Calculated properties

* α-alumina, interstitial H atom, charge 0, spin 1/2, about S6 symmetry, nucleus: Al with 6 O at 1.85 to 1.97 Å, 5.51 Å from the atom with the most spin, mean of 6 alike: r²SCAN on HSE06 geometries (remark: this charge is never the stable one) quadrupole coupling eQVzz/h of ²⁷Al 1.89 MHz, net spin on the atom (in its Voronoi cell) 0.000 electrons